Computed values

PBEsol on HSE06 geometries run on GaN, B–Ca defect pair (B_Ga–Ca_Ga), charge 0, spin 1/2, about Cs symmetry, nucleus: Ga with 4 N at 1.88 to 1.96 Å, 1.96 Å from the atom with the most spin, mean of 2 alike finished: ⁶⁹Ga quadrupole coupling constant = 16.6 MHz, Voronoi spin population of the atom = -0.001 electrons